{"formula": "tetragonal La4AsO4I", "sg": "P4/mmm", "case": "temperature: 300", "xc": "Boltzmann equation in r²SCAN+rVV10", "average lattice thermal conductivity at room temperature from the Boltzmann transport equation with r2SCAN [W m⁻¹ K⁻¹]": 4.39}
{"formula": "cubic LiIn2", "sg": "F-43m", "xc": "anisotropic Eliashberg theory in PBEsol", "superconducting critical temperature Tc (anisotropic Migdal–Eliashberg) [K]": 1.1}
{"formula": "P-Cu2WS4", "xc": "r²SCAN+rVV10", "effective hole mass mh* along the direction of largest mass [m_0]": 1.23, "separation ΔE between the top valence band and the next lower band at the hole band edge [eV]": 0.00, "minimum energy separation to the next conduction band for states near the CBM [eV]": 0.51, "smallest energy separation to the next band among states near the valence band maximum [eV]": 0.00, "average in-plane mh* [m_0]": 1.23}
{"formula": "cubic CeLuCo4", "sg": "F-43m", "xc": "r²SCAN", "density ρ [g/cm^3]": 10.20, "decomposition energy ΔEd (compound minus competing phases) [meV per atom]": 57, "cohesive energy [eV atom⁻¹]": 4.65, "total DOS at the Fermi energy [per eV per atom]": 0.31}
{"formula": "hexagonal MgZnMo3O8", "sg": "P63mc", "xc": "r²SCAN", "density ρ [g/cm^3]": 5.91, "cohesive energy [eV atom⁻¹]": 5.53}
{"formula": "WO2", "sg": "I41/amd", "xc": "r²SCAN", "net magnetization [μB per atom]": 0.00}
{"formula": "cubic NaCaAlH6", "sg": "F-43m", "xc": "HSE", "theoretical Eg^dir [eV]": 3.21}
{"formula": "CaMg2Pt2", "sg": "I4/mmm", "xc": "phonons alone in PBEsol, at 300 K", "electron mean free path at room temperature [nm]": 17.2}
{"formula": "trigonal CaBiSbO6", "sg": "P312", "xc": "r²SCAN", "density ρ [g/cm^3]": 6.13, "decomposition energy ΔEd (compound minus competing phases) [meV per atom]": 41, "cohesive energy [eV atom⁻¹]": 4.43}
{"formula": "MoH", "sg": "Fm-3m", "xc": "GGA-PBEsol", "Allen–Dynes logarithmic average frequency [meV]": 20.9, "clean-limit London penetration depth [nm]": 33, "ξ0 (clean limit) [nm]": 48, "superconducting gap anisotropy on the Fermi surface [%]": 32, "twice the first moment of the Eliashberg function α²F(ω) [meV²]": 976}
{"formula": "tetragonal Ti4MoRuB4", "sg": "P4/m", "xc": "r²SCAN", "resistivity ρ at 300 K [μΩ-cm]": 14.2}
{"formula": "monoclinic Cu2Ga3Se4Br3", "sg": "Pm", "xc": "r²SCAN+D4", "atomic volume [Å³/atom]": 27.7}
{"formula": "trigonal Ag4Te5Se3", "sg": "P-3m1", "xc": "r²SCAN+rVV10", "net magnetization [μB per atom]": 0.00}
{"formula": "MgSnP2O8", "sg": "C2/m", "case": "temperature: 300", "xc": "Boltzmann equation in PET-MAD (on a structure that the potential relaxed and DFT didn't)", "MLIP-BTE mean free path Λ50 at 50% thermal conductivity accumulation at room temperature [nm]": 21.4}
{"formula": "ScTaS4", "sg": "I-4", "xc": "r²SCAN", "high-frequency dielectric constant": 4.79, "lowest optic-mode frequency ω_opt,min [cm-1]": 71, "wavenumber of the highest vibrational mode at the Brillouin zone center with TO–LO splitting [cm-1]": 457, "maximum principal refractive index n_max": 2.27, "largest principal value of Z*(Sc) [e]": 4.10}
{"formula": "half-Heusler YPdBi", "sg": "F-43m", "xc": "r²SCAN+rVV10", "net magnetization [μB per atom]": 0.00}
{"formula": "monoclinic ZrBrCl4", "sg": "C2", "xc": "r²SCAN", "electron band mass [m_0]": 1.34}
{"formula": "trigonal CaZn2P2", "sg": "P-3m1", "xc": "r²SCAN", "density ρ [g/cm^3]": 4.07, "decomposition energy ΔEd (compound minus competing phases) [meV per atom]": -105, "cohesive energy [eV atom⁻¹]": 3.21}
{"formula": "LiMgTi4Si4", "sg": "P4/m", "case": "no spin", "xc": "r²SCAN", "E_form [eV atom⁻¹]": -0.49}
{"formula": "ramsdellite-type TiO2", "lab value": "TiO2 (rutile, P42/mnm): electronic permittivity 7.37 (weighted mean over directions)", "xc": "r²SCAN", "high-frequency dielectric constant": 5.73, "lowest zone-center optical phonon frequency [cm-1]": 58, "wavenumber of the highest vibrational mode at the Brillouin zone center with TO–LO splitting [cm-1]": 864, "mean infrared-active phonon frequency [cm-1]": 201}
{"formula": "defect chalcopyrite HgAl2S4", "xc": "r²SCAN, for one domain at 0 K", "magnitude of d33 along [001] [pC/N]": 0.0}
{"formula": "rhombohedral SrY5As4", "sg": "R-3m", "xc": "r²SCAN", "remark": "the magnetic order is undecided", "max. atomic moment [μ_B]": 0.32, "magnetization [T]": 0.01, "magnitude of the spin polarization at the Fermi level [%]": 16, "FM stabilisation energy against the most favourable competing order [meV per magnetic atom]": 0.0}
{"formula": "triclinic AgPbMgF5", "sg": "P-1", "xc": "r²SCAN", "E_form [eV atom⁻¹]": -2.69}
{"formula": "orthorhombic SbO2", "sg": "Pnna", "lab value": "SbO2 (cervantite, Pna21): density 6.641 g/cm³ (X-ray density); SbO2 (phase not stated): cohesive energy 4.1853 eV per atom (0 K)", "xc": "r²SCAN+rVV10", "density ρ [g/cm^3]": 6.54, "decomposition energy ΔEd (compound minus competing phases) [meV per atom]": 10, "cohesive energy [eV atom⁻¹]": 4.39}
{"formula": "TlTaO2I2", "sg": "P4/mmm", "xc": "r²SCAN+rVV10", "remark": "without LO-TO splitting", "highest Γ-point phonon frequency [cm-1]": 459}
{"formula": "NaIr2B2", "sg": "Fddd", "xc": "r²SCAN", "E_form [eV atom⁻¹]": -0.40}
{"formula": "tetragonal PbCeV2O8", "sg": "I-4m2", "xc": "HSE", "theoretical Eg^dir [eV]": 1.75}
{"formula": "tetragonal BaZnSiO4", "sg": "I-4", "xc": "r²SCAN", "remark": "without LO-TO splitting", "highest Γ-point phonon frequency [cm-1]": 895}
{"formula": "VO2(OH)", "sg": "Cc", "xc": "r²SCAN+rVV10", "net magnetization [μB per atom]": 0.00}
{"formula": "Tl2GeF6", "sg": "P-3m1", "xc": "r²SCAN+rVV10", "E_form [eV atom⁻¹]": -2.49}
{"formula": "Zn2NI", "sg": "Pnma", "xc": "r²SCAN", "atomic volume [Å³/atom]": 19.8}
{"formula": "tetragonal LiLaBiSb", "sg": "P4/nmm", "case": "pair: Bi Sb", "xc": "PET-MAD scaled to r²SCAN+rVV10, in a cluster expansion on structures that the potential relaxed and DFT didn't", "order–disorder temperature TOD from a cluster expansion fitted to ML-potential energies and scaled to DFT [K]": 867, "degree of antisite disorder at T = 1000 K from an ML-potential cluster expansion rescaled to DFT [%]": 23, "E_ord (MLIP-CE, scaled to DFT) [meV per atom]": 26}